* O vacancy with added H and F near the interface of amorphous Al₂O₃ on amorphous InGaZnO₄, within non-crystalline InGaZnO₄, 1.5 Å from interface no. 1: HSE06 (remark: one site in one model; a nearby site is lower; a lower state of another sort isn't counted; a lower structure may be missing; not checked against measurements) reaction energy of passivation referenced to H₂ and F₂ molecules (exothermic < 0), Fermi level at amorphous InGaZnO₄ mid-gap -5.35 eV, passivation reaction energy (negative if exothermic) from HF (Fermi level at mid-gap of amorphous InGaZnO4) -2.45 eV
* O-vacancy defect with both H and F introduced, close to the am-SiO₂/am-InGaZnO₄ interface in model 2, within non-crystalline SiO₂, 5.7 Å from interface no. 1: r2SCAN (remark: one site in one model; not checked against measurements) reaction energy of passivation referenced to H₂ and F₂ molecules (exothermic < 0), Fermi level at amorphous InGaZnO₄ mid-gap -5.02 eV, passivation reaction energy (negative if exothermic) from HF (Fermi level at mid-gap of amorphous InGaZnO4) -2.20 eV